{"formula": "P", "sg": "Cmce, #64", "case": "black-phosphorus-type structure, axes a < c < b, in tension along [001], other stresses relaxed", "xc": "r2SCAN+rVV10", "gap between the layers (at 27.5% tensile strain) [Å]": 3.161, "gap between the layers (at 30% tensile strain) [Å]": 3.059, "gap between the layers (at 32.5% tensile strain) [Å]": 2.936}